DFT results

Within r2SCAN+rVV10, CsAuUSe3 (Cmcm) (remark: the magnetic order is undecided) is found to have a net spin moment of 0.33 μB per atom.
Within r2SCAN+rVV10, NdAgCs₂Cl₆ (Fm3̄m, no. 225) (remark: 4f moments left out) is found to have a net spin moment of 0.00 μB per atom.
ditantalum pentoxide (Ta₂O₅) (Immm, no. 71) was studied in HSE06, where its net spin moment equals 0.00 μB per atom.
CuAlTe2 (I-42d) was studied in r2SCAN+rVV10, where its net spin moment equals 0.00 μB per atom.
Within r2SCAN+U, tungstia (WO₃) (P6₃cm, no. 185) is found to have a net spin moment of 0.00 μB per atom.
SnCs₂S₃ (C2/m, no. 12) was studied in r2SCAN+rVV10, where its net spin moment equals 0.00 μB per atom.
PaIrSn (F-43m) was studied in r2SCAN, where its net spin moment equals 0.00 μB per atom.
Within HSE06+D3, BaCsSb (P4/nmm, no. 129) is found to have a net spin moment of 0.00 μB per atom.
NbCuK₂OTe₃ (P2₁/c, no. 14) was studied in r2SCAN, where its net spin moment equals 0.00 μB per atom.
Cs4SnSe4 (P-43n) was studied in r2SCAN+rVV10, where its net spin moment equals 0.00 μB per atom.
CoHfP (Pnma, no. 62) was studied in r2SCAN+rVV10, where its net spin moment equals 0.00 μB per atom.
Mo₃Ta₃N₄ (P4mm, no. 99) was studied in r2SCAN, where its net spin moment equals 0.00 μB per atom.
Within r2SCAN+rVV10, Cs2Ir8BeAl5Ge2 (I4/mmm) is found to have a net spin moment of 0.00 μB per atom.
TiRu7O16 (Immm) was studied in r2SCAN, where its net spin moment equals 0.08 μB per atom.
Nb₂HfO₇ (Pa3̄, no. 205) was studied in r2SCAN, where its net spin moment equals 0.00 μB per atom.
In₃ZnAs₃Se (R3m, no. 160) was studied in r2SCAN+rVV10, where its net spin moment equals 0.00 μB per atom.
Within r2SCAN, Al₄La (I4/mmm, no. 139) is found to have a net spin moment of 0.00 μB per atom.
Within r2SCAN, Ti₃MgC₂N₂ (I4/mmm, no. 139) is found to have a net spin moment of 0.00 μB per atom.
Sc2Hf3O3 (P63/mmc) was studied in r2SCAN, where its net spin moment equals 0.00 μB per atom.
Within r2SCANh, NiBiAgTeO₆ (Pc, no. 7) is found to have a net spin moment of 0.00 μB per atom.
CaBiMgO2(AsO4) (Pnma) was studied in r2SCAN, where its net spin moment equals 0.00 μB per atom.
Within r2SCANh, Ga₄AsP₃ (P4̄3m, no. 215) is found to have a net spin moment of 0.00 μB per atom.
Within r2SCAN, GaPt₄Ir₂Th₂ (C2/m, no. 12) is found to have a net spin moment of 0.00 μB per atom.
AlCd₂AgSe₄ (I4̄2m, no. 121) was studied in r2SCAN+rVV10, where its net spin moment equals 0.00 μB per atom.
ZnPt₈K₂ (R3̄m, no. 166) was studied in r2SCAN, where its net spin moment equals 0.00 μB per atom.
Na2SrHf2N4 (R-3m) was studied in r2SCAN, where its net spin moment equals 0.00 μB per atom.
Ba₄Ge₃O₁₀ (P2/c, no. 13) was studied in r2SCAN, where its net spin moment equals 0.00 μB per atom.
InHfB (P6̄m2, no. 187) was studied in r2SCAN, where its net spin moment equals 0.00 μB per atom.
Within r2SCAN, strontium tungsten oxide (SrWO₄) (P2₁/c, no. 14) is found to have a net spin moment of 0.00 μB per atom.
Within r2SCAN+rVV10, CoZn₂GdN₁₆H₃₂Cl₈ (P2/m, no. 10) (remark: the magnetic order is undecided) is found to have a net spin moment of 0.08 μB per atom.
Within r2SCAN+rVV10, Sn₆HgPb₃Ca₁₉As₈Se₁₆ (R3̄m, no. 166) is found to have a net spin moment of 0.00 μB per atom.
FeScGe₂ (Pbam, no. 55) was studied in r2SCAN, where its net spin moment equals 0.00 μB per atom.